rhombohedral Bi2CaO6Zr in R3, rhombohedral was studied in DFT (PBEsol), where its stiffness matrix element C33 equals 106.7 GPa, its stiffness matrix element C44 equals 35.82 GPa, its polycrystalline Poisson's ratio ν (Hill average) equals 0.347, its vL (polycrystal) equals 4.272 km s⁻¹, its transverse wave speed cT in a polycrystalline solid equals 2.065 km s⁻¹ and its elastic-constant Debye temperature TD equals 281.6 K.
hexagonal AgRbS in P63/mmc, hexagonal was studied in DFT (PBEsol), where its stiffness matrix element C33 equals 42.89 GPa, its stiffness matrix element C44 equals 15.75 GPa, its polycrystalline Poisson's ratio ν (Hill average) equals 0.269, its vL (polycrystal) equals 3.664 km s⁻¹, its transverse wave speed cT in a polycrystalline solid equals 2.061 km s⁻¹ and its elastic-constant Debye temperature TD equals 230.1 K.
trigonal Cs3Na2RbSb2 in P3m1, trigonal was studied in SG4, where its stiffness matrix element C33 equals 15.54 GPa, its stiffness matrix element C44 equals 7.81 GPa, its polycrystalline Poisson's ratio ν (Hill average) equals 0.232, its vL (polycrystal) equals 2.438 km s⁻¹, its transverse wave speed cT in a polycrystalline solid equals 1.441 km s⁻¹ and its elastic-constant Debye temperature TD equals 135.2 K.
Zr3C2 in R3m was studied in DFT (PBEsol), where its stiffness matrix element C33 equals 234.9 GPa, its stiffness matrix element C44 equals 29.96 GPa, its ħω_p (directional average) equals 2.618 eV, its intraband plasma frequency ωp (E ∥ ab) equals 2.973 eV, its intraband plasma frequency ωp (E ∥ c) equals 1.698 eV and its ⟨ρλ⟩ (orientational average) equals 25.65 10⁻¹⁶ Ω m².
Within DFT (PBEsol), trigonal GeSiSn2 in P3m1, trigonal is found to have a stiffness matrix element C33 of 119.0 GPa, a stiffness matrix element C44 of 25.54 GPa, a polycrystalline Poisson's ratio ν (Hill average) of 0.291, a theoretical Vickers hardness (Hv, empirical model) of 4.014 GPa, a vL (polycrystal) of 4.215 km s⁻¹ and a transverse wave speed cT in a polycrystalline solid of 2.289 km s⁻¹.
trigonal Ge5Se5SnTe in P3m1, trigonal was studied in DFT (PBEsol), where its stiffness matrix element C33 equals 55.14 GPa, its stiffness matrix element C44 equals 31.14 GPa, its polycrystalline Poisson's ratio ν (Hill average) equals 0.253, its vL (polycrystal) equals 3.758 km s⁻¹, its transverse wave speed cT in a polycrystalline solid equals 2.160 km s⁻¹ and its elastic-constant Debye temperature TD equals 250.3 K.
Within DFT (PBEsol), hexagonal B6Mo2Y in P6/mmm, hexagonal is found to have a stiffness matrix element C33 of 339.2 GPa, a stiffness matrix element C44 of 189.3 GPa, a polycrystalline Poisson's ratio ν (Hill average) of 0.232, a vL (polycrystal) of 8.514 km s⁻¹, a transverse wave speed cT in a polycrystalline solid of 5.030 km s⁻¹ and an elastic-constant Debye temperature TD of 784.8 K.
Hf4CoAl in I422 was studied in DFT (PBEsol), where its stiffness matrix element C33 equals 164.9 GPa, its stiffness matrix element C44 equals 36.89 GPa, its polycrystalline Poisson's ratio ν (Hill average) equals 0.388, its vL (polycrystal) equals 3.774 km s⁻¹, its transverse wave speed cT in a polycrystalline solid equals 1.613 km s⁻¹ and its elastic-constant Debye temperature TD equals 205.8 K.
Within DFT (PBEsol), V3Ta2MoC6 in P4mm is found to have a stiffness matrix element C33 of 671.1 GPa, a stiffness matrix element C44 of 167.0 GPa, a polycrystalline Poisson's ratio ν (Hill average) of 0.231, a vL (polycrystal) of 7.970 km s⁻¹, a transverse wave speed cT in a polycrystalline solid of 4.716 km s⁻¹ and an elastic-constant Debye temperature TD of 725.4 K.
Within N12, tetragonal AlCaSi in P4/nmm, tetragonal is found to have a stiffness matrix element C33 of 109.2 GPa, a stiffness matrix element C44 of 45.22 GPa, a polycrystalline Poisson's ratio ν (Hill average) of 0.228, a vL (polycrystal) of 6.637 km s⁻¹, a transverse wave speed cT in a polycrystalline solid of 3.940 km s⁻¹ and an elastic-constant Debye temperature TD of 479.3 K.
Within HSE06+D3(BJ), trigonal CSe2TaV in P3m1, trigonal is found to have a stiffness matrix element C33 of 124.8 GPa, a stiffness matrix element C44 of 47.77 GPa and a polycrystalline Poisson's ratio ν (Hill average) of 0.184.
tetragonal CSi2 in I-4m2, tetragonal was studied in r2SCAN meta-GGA, where its stiffness matrix element C33 equals 279.7 GPa, its stiffness matrix element C44 equals 144.7 GPa, its polycrystalline Poisson's ratio ν (Hill average) equals 0.230, its theoretical Vickers hardness (Hv, empirical model) equals 15.51 GPa, its vL (polycrystal) equals 10.06 km s⁻¹ and its transverse wave speed cT in a polycrystalline solid equals 5.955 km s⁻¹.
Within DFT (PBEsol), tetragonal Au2Ti5W in P-4m2, tetragonal is found to have a stiffness matrix element C33 of 342.3 GPa, a stiffness matrix element C44 of 74.38 GPa, a polycrystalline Poisson's ratio ν (Hill average) of 0.284, a vL (polycrystal) of 5.242 km s⁻¹, a transverse wave speed cT in a polycrystalline solid of 2.877 km s⁻¹ and an elastic-constant Debye temperature TD of 379.9 K.
tetragonal CuGaRu in P4/nmm, tetragonal was studied in DFT (PBEsol), where its stiffness matrix element C33 equals 196.3 GPa, its stiffness matrix element C44 equals 102.5 GPa, its polycrystalline Poisson's ratio ν (Hill average) equals 0.318, its vL (polycrystal) equals 5.353 km s⁻¹, its transverse wave speed cT in a polycrystalline solid equals 2.765 km s⁻¹ and its elastic-constant Debye temperature TD equals 392.6 K.
trigonal MoReS3Se in P3m1, trigonal was studied in rVV10, where its stiffness matrix element C33 equals 56.03 GPa, its stiffness matrix element C44 equals 13.75 GPa and its polycrystalline Poisson's ratio ν (Hill average) equals 0.255.
hexagonal BK3O3 in P63/m, hexagonal was studied in DFT (PBEsol), where its stiffness matrix element C33 equals 35.99 GPa, its stiffness matrix element C44 equals 7.50 GPa, its polycrystalline Poisson's ratio ν (Hill average) equals 0.326, its vL (polycrystal) equals 4.145 km s⁻¹, its transverse wave speed cT in a polycrystalline solid equals 2.105 km s⁻¹ and its elastic-constant Debye temperature TD equals 246.6 K.